- Mo in Im-3m, Al-P pair (Al on Mo's site and P on Mo's site), 108-site supercell: r²SCAN (remark: not checked against measurements; may not be converged with the k-mesh; only an order of magnitude, with no vibrational entropy) equilibrium log₁₀[c_pair/(c1 c2)] in dilute solution at 100 °C (c1 and c2 for unpaired atoms, all concentrations per host atom) 1.8, equilibrium log₁₀[c_pair/(c1 c2)] in dilute solution at 400 °C (c1 and c2 for unpaired atoms, all concentrations per host atom) 1.7
- Bi-decorated Mo(110)–bcc Ta(110) coincidence interface, Γ = 1/0.63 atoms/nm², 9:8 interface supercell, twisted by 19.5°, Ta lattice strained 1.1% and 1.1%: PBEsol (remark: not checked against measurements; an idealized interface, with no sites tried inside the Ta; an atom of the conductor has entered the other material) min E_seg vs. substitutional solute in bulk Mo (E_seg < 0: segregation favored) -0.19 eV
- reaction Ti(CH3)Cl3* → TiCl3* + CH3* on Al-terminated γ-TiAl(110) precovered with 8.8 H per nm², 1.37 nm² of surface per periodic cell: r2SCAN+rVV10//rev-vdW-DF2 (remark: the same calculation in rev-vdW-DF2 missed its lab check on clean surfaces' barriers; the energy of spin polarization is rev-vdW-DF2's; the slab's lower magnetic state isn't used) forward activation barrier from the adsorbed reactant 0.92 eV, Ea,app (from the gas-phase reactant) -1.62 eV, transition-state energy relative to that on the clean surface, both referenced to the gas phase 0.13 eV
- WC-type tantalum(III) nitride, (Sn_Ta + V_Ta) complex, in the most stable geometry along its diffusion pathway: r²SCAN (remark: not checked against measurements) m_loc (solute) 0.0 Bohr magnetons, change in total magnetic moment due to the defect 0.9 Bohr magnetons
- subsurface F interstitial in RuAl(110) (Al/Ru termination), most favorable subsurface site in the top 2.15 Å for the most weakly adsorbed atom at a coverage of 5.3 F atoms per nm² (4 per supercell), the rest left on the surface: BEEF-vdW on rescaled rev-vdW-DF2 geometries (remark: the same calculation in rev-vdW-DF2 missed its lab check on pure metals) energy relative to the F adatom 4.19 eV
- a-In–Ga–Zn–O with cation ratio In:Ga:Zn = 2:3:1, Ga atom (neighbours O at 1.77, 1.83, 1.86 and 1.88 Å; nearest metal Ga at 3.03 Å; 2.3 Å from the defect) at interstitial H (charge +1; as a hydroxyl; nearest metals Ga at 2.3 Å, Zn at 2.5 Å, In at 2.6 Å, Ga at 3.0 Å and In at 3.2 Å): LAK ΔSCF on r2SCAN geometries (remark: not checked against measurements; a learned potential made the glass; without the cell's charged background, about 0.2 eV higher per unit of positive charge) EB(Ga 2p) − ⟨EB(Ga 2p, defect-free film)⟩ 0.07 eV
- diamond cubic elemental silicon, (S_Si + Sb_Si) complex, charge state 0, total spin 1/2, approximate point group C3v: HSE06 (remark: the cell is far too small for this state) total net spin on sulfur atoms 0.03 electrons, total net spin on antimony atoms 0.01 electrons, total net spin on silicon atoms 0.96 electrons
- α-cristobalite SiO2(101) with 4.9 single silanols per nm², O atom (in CrHO3; bonded to H and Cr; accepting an H bond from O, donating an H bond to O) of the adsorbed product of the step O-CrO2Cl* + H2O → O-CrO2(OH)* + HCl (earlier: CrO2Cl2 binds at O-H and loses Cl as HCl), coverage 0.61 per nm²: HSE06 ΔSCF on r2SCAN+rVV10 geometries (remark: its lab check passed, but had no case like this; the product may have lower forms; less sure, as electrons probably drifted into a level that the hole pulls down) O 1s BE (vs. E_vac of the adsorbate-free surface, one-point calibration to experiment) 537.87 eV, O 1s binding energy shift relative to the substrate peak -0.08 eV
- a regular Hf-O bond near the interface of HfO2 on Si(001), 1.7 Å into the amorphous HfO2 from interface 1, the upper (001) face of Si against HfO2, total charge 0, reaction: among the atoms of Hf-O + HF, a step that breaks Si-O, O-Hf, O-H and Hf-F and forms Si-F, O-H and O-Hf: HISS (remark: one path at one site in one model; not checked against measurements) initial-state energy relative to the isolated neutral site and gas-phase HF -0.75 eV, EFS − E(site⁰) − E(HF, gas) 0.78 eV
- SiF₂ adsorbate on Ir(100): optB88-vdW//rev-vdW-DF2 (remark: the same calculation in rev-vdW-DF2 missed its lab check) energy of adsorption (negative = exothermic) -3.34 eV, E_form (ref. HF(g), SiH₄(g), H₂(g)) -4.53 eV
- β-Si₃N₄ (10-10) surface without adsorbates, F atom (bonded to H, and to Si of the surface) of intact adsorbed HF, θ = 0.76 nm⁻²: HSE06 ΔSCF on r2SCAN+rVV10 geometries (remark: its lab check passed, but had no case like this; at best metastable, as a reacted form is lower; less sure, as electrons probably drifted into a level that the hole pulls down) F 1s BE (vs. E_vac of the adsorbate-free surface, one-point calibration to experiment) 695.92 eV
- gas-phase dissociative electron attachment e⁻ + PdH(hfac) → PdH⁻ + hfac, hfac: hexafluoroacetylacetonato: PBE0-D3(BJ)//ωB97X-D3(BJ) (remark: not checked against measurements) thermochemical threshold at 0 K 1.63 eV
- oxygen atom transfer between Ru(CH₂CHCHCH₂)(CO)₂ and N₂O to give RuO(CH₂CHCHCH₂)(CO)₂ and N₂ in the gas phase: ωB97M-V//ωB97X-D3(BJ) (remark: this method missed its lab check on transition metals' reaction enthalpies) ΔrH(298 K) -97.8 kJ/mol, ΔrG(100 °C, 1 bar) -103.7 kJ/mol, ΔrG(200 °C, 1 bar) -105.1 kJ/mol, ΔrG(300 °C, 1 bar) -106.6 kJ/mol, ΔrG(400 °C, 1 bar) -108.0 kJ/mol
- a-In–Ga–Zn–O with cation ratio In:Ga:Zn = 5:1:6, O atom (bonded to 1 In, 1 Ga and 2 Zn at 1.88 to 2.27 Å), quenched sample no. 6, free of defects: HSE06 on r2SCAN geometries (remark: such values missed their lab check; a learned potential made the glass) ¹⁷O quadrupole coupling C_Q (eQV_zz/h) -2.71 MHz
- zircon (ZrSiO₄), Na_Si center: r²SCAN (remark: this charge state isn't settled) distance between Na and its nearest neighbor O in the 0 charge state 1.99 Å, magnitude of the Na displacement from its lattice site for defect charge 0 1.46 Å, distance between Na and its nearest neighbor O in the -2 charge state 1.95 Å, magnitude of the Na displacement from its lattice site for defect charge -2 0.36 Å, distance between Na and its nearest neighbor O in the -3 charge state 1.96 Å, magnitude of the Na displacement from its lattice site for defect charge -3 0.01 Å
- interstitial H near the interface of SiO2 on relaxed Si0.25Ge0.75(001), in the Si₀.₂₅Ge₀.₇₅, 1.8 Å from interface 2, relaxed at charge +1 with bonds to 1 Ge + 1 Si and at charge -1 with bonds to 1 Si: TASK (remark: one site in one model; a metastable level in HSE06; the same calculation in HSE06 missed its lab check) (+1/0) charge transition level above the VBM of Si₀.₂₅Ge₀.₇₅ 0.01 eV
- β-Ga₂O₃ (010) surface without adsorbates, surface Ga atom (bonded to 5 O; 1.7 Å below the adsorbate-free surface's top heavy atom) beside reacted ZnEt2 (split into C2H5Zn (on Ga and O) and C2H5 (on Ga)), θ = 0.73 nm⁻²: r2SCAN+rVV10 (remark: the surface is metastable, as it has a lower form; other products may be lower) distance from Ga to its nearest bonded O neighbour 1.83 Å, longest Ga–O bond 2.14 Å
- orthorhombic Hf₀.₅Zr₀.₅O₂(100) slab supported on non-crystalline SiO₂, O atom (bonded to 2 Zr at 2.08 to 2.41 Å and 2 Hf at 2.16 to 2.30 Å; 2.3 Å from the defect's centre; 5.2 Å into the orthorhombic Hf0.5Zr0.5O2 from the interface) at an O vacancy (charge +2; 4.5 Å into the orthorhombic Hf0.5Zr0.5O2 from the interface) in a stack: PBEsol ΔSCF on HSE06 geometries (remark: atoms' shifts narrowly missed their lab check; one small model of the interface; the alloy is an ordered stand-in; includes a wider rearrangement of the stack) O 1s core-level shift relative to the same atom in the defect-free structure 0.38 eV, O 1s initial-state shift referenced to the same atom without the defect 0.48 eV, final-state relaxation contribution to the O 1s BE shift vs. the same atom with no defect -0.10 eV
- non-crystalline Ga-Zn oxide of metal composition Ga:Zn = 2:1, O atom (bonded to 3 Ga and 1 Zn; to 2 Ga and 1 Zn without the defect; 3.80 Å from the defect) at an O vacancy holding two H (charge 0; as two H on metals; the missing O was bonded to 2 Ga and 1 Zn; nearest metals Ga at 2.0 Å, Zn at 2.0 Å, Ga at 2.3 Å, Ga at 3.2 Å and Ga at 3.2 Å): r²SCAN (remark: such values missed their lab check; a learned potential made the glass) ¹⁷O quadrupole coupling C_Q (eQV_zz/h) 2.10 MHz, ηQ 0.68
- adsorbed Si on the stepped (10-15) face of Ru, 1.0 × 10¹⁴ Si atoms/cm², lowest-energy position: r2SCAN+rVV10 on rescaled rev-vdW-DF2 geometries (remark: the same calculation in rev-vdW-DF2 missed its lab check on pure metals) adsorption energy of Si from solid Si, negative for exothermic adsorption -2.21 eV
- reaction of Ru(cymene)(tmm) with CH₃ in the gas phase to form Ru(cyclo[C(CH(CH₃)₂)CHCHC(CH₂)CHCH])(tmm) + CH₄, cymene: p-cymene, tmm: trimethylenemethane: transition-state theory with Eckart tunneling on PW6B95-D3(BJ)//ωB97X-D3(BJ) (remark: not checked against measurements) log10 rate constant (cm3 molecule-1 s-1, 100 °C, high-P limit) -18.0, log10 rate constant (cm3 molecule-1 s-1, 200 °C, high-P limit) -17.2, log10 rate constant (cm3 molecule-1 s-1, 300 °C, high-P limit) -16.7, log10 rate constant (cm3 molecule-1 s-1, 400 °C, high-P limit) -16.2
- bare monoclinic ZrO2(-111), C atom (bonded to 3 H and In, and to Zr of the surface) of intact adsorbed InMe3, coverage 0.75 per nm²: HSE06 ΔSCF on r2SCAN+rVV10 geometries (remark: its lab check passed, but had no case like this) C 1s BE (vs. E_vac of the adsorbate-free surface, one-point calibration to experiment) 288.44 eV
- Co(CH₂CHCH₂)(CO)₃* → Co(CH₂CHCH₂)(CO)₂* + CO* on N(CH₃)₂-precovered (2.6 nm⁻²) Co/Si-terminated CoSi(100), 1.56 nm² of surface per periodic cell: harmonic transition-state theory on r2SCAN+rVV10//rev-vdW-DF2 (remark: the same calculation in rev-vdW-DF2 missed its lab check on clean surfaces' barriers; the slab's lower magnetic state isn't used; may be too fast, as any rise to the separated fragments isn't counted) log10(sr) at 300 °C, with sr the reactive sticking coefficient without blocking by the layer 0.0
- zinc-blende InP in F-43m, P on In's site, charge +1, spin 1/2, about C3v symmetry, nucleus: In with 4 P at 2.54 to 2.61 Å, 6.44 Å from the atom with the most spin, mean of 3 alike: HSE06 (remark: its structure isn't quite that of the measured centre; the isotropic part lacks core polarization) ¹¹⁵In hyperfine A-tensor eigenvalue with the smallest absolute value 91.8 MHz, A(¹¹⁵In) principal value (second largest in magnitude) 93.9 MHz, largest-magnitude principal component of the indium-115 hyperfine interaction 109 MHz
- gaseous Co(CO)2(NO)(NMe3)⁻, doublet, in loosely held pieces, anion of: dicarbonyl(nitrosyl)(trimethylamine)cobalt: ωB97X-D3(BJ) charge on the Co atom from Hirshfeld population analysis (HPA) -0.10 e, net Hirshfeld spin population at the Co site -0.82
- theta-aluminum(III) oxide, (Hf_Al + V_O) complex, charge-state-specific ground-state geometry: DD-r2SCAN (remark: not checked against measurements) lowest eigenvalue of the elastic dipole tensor in charge state -1, with the Fermi level at the VBM (positive for lattice expansion) 5.9 eV, middle principal elastic dipole moment at charge -1, Fermi level at VBM (sign convention: positive expands the crystal) 6.8 eV, highest principal component of the elastic dipole tensor, P_max (charge state -1, Fermi level at the valence band maximum, positive for expansion of the host) 22.2 eV
- a-InGaZnO₄ cooled at a rate of 270 × 10¹² K/s, In atom (neighbours O at 2.07, 2.13, 2.15, 2.17 and 2.17 Å; nearest metal Ga at 3.08 Å; 3.81 Å from the defect) at interstitial H (charge +1; as a hydroxyl; nearest metals Zn at 2.6 Å, In at 2.6 Å, In at 2.7 Å, Zn at 2.9 Å and Ga at 3.2 Å): r²SCAN (remark: such values missed their lab check, which had only other elements; a learned potential made the glass; includes a lasting rearrangement of the glass) C_Q(¹¹⁵In) 171 MHz, ηQ 0.25
- boron nitride in F-43m, no. 216, PKA on the N sublattice, 184-atom simulation box at 0 K, one trajectory at recoil energy 29.7 eV, 4 bonded B neighbours, knock-on direction tilted approx. 3° from [110] and 33° from the direction towards one of them, N atom 2.5 Å forward along the recoil axis and 0.1 Å off it: r2SCAN molecular dynamics displacement of the primary knock-on atom from its lattice site at 2.78 fs 0.54 Å, displacement of the primary knock-on atom from its lattice site at 3.93 fs 0.73 Å, displacement of the primary knock-on atom from its lattice site at 5.16 fs 0.91 Å, displacement of the primary knock-on atom from its lattice site at 8.14 fs 1.25 Å, displacement of the primary knock-on atom from its lattice site at 11.86 fs 1.58 Å, displacement of the primary knock-on atom from its lattice site at 17.09 fs 1.85 Å
- CaF2 in Fm-3m, La on Ca's site next to a vacancy of Ca, charge -1: r²SCAN F Bader charge (one atom, 1.5 Å from the defect center) -0.81 e, F Bader charge (one atom, 1.6 Å from the defect center) -0.81 e, avg. Bader charge (4 F sites, 3.1 Å from defect center) -0.83 e, avg. Bader charge (4 F sites, 3.2 Å from defect center) -0.83 e, avg. Bader charge (2 F sites, 4.1 Å from defect center) -0.84 e, avg. Bader charge (2 F sites, 4.3 Å from defect center) -0.83 e
- moly disilicide in P6₂22, no. 180, C40-type structure, fully relaxed shear deformation in the (0001)[01-10] system: r²SCAN (remark: treated as a metal, though r2SCAN gives it a small gap) strain along the plane normal under 1.4% shear 0.0 %, strain along the plane normal under 3.5% shear 0.1 %, strain along the plane normal under 7% shear 0.3 %, strain along the plane normal under 10.5% shear 0.6 %, strain along the plane normal under 14% shear 1.1 %, strain along the plane normal under 17.5% shear 1.8 %
- rutile GeO2 in P42/mnm, Si on Ge's site next to interstitial H, charge +1, Cs symmetry, local vibrational mode: the highest of 4, mainly a stretch of O-H: r²SCAN (remark: rough, as the stretch pulls hard on its neighbours) H→D isotope shift of the defect's harmonic vibrational frequency -906.0 cm^-1, H/D wavenumber ratio in the harmonic approximation on deuteration of the defect 1.373, harmonic wavenumber shift Δν for ¹⁸O-for-¹⁶O substitution at one oxygen atom 0.99 Å from the defect's hydrogen -10.9 cm^-1
- amorphous Ta₂O₅ surface at a coverage of 4.7 OH per nm², C atom (in C4H10AlO; bonded to 3 H and Al) of the adsorbed product of the step O-H* + AlMe2(OiPr) → O-AlMe(OiPr)* + CH4, θ = 0.79 nm⁻²: PBEsol ΔSCF on r2SCAN+rVV10 geometries (remark: not checked against measurements; one small patch, and a learned potential made the glass; the surface is metastable, as it has a lower form; the product may have lower forms) ΔEB(C 1s) relative to gaseous Me2AlOiPr (reference C bound to 3 H and Al) -1.68 eV